- Si2CN4 (Aea2), Re on C's site: DFT-HSE06 (remark: a charge may not be stable; the carriers may be the host's own) highest stable charge state 3 e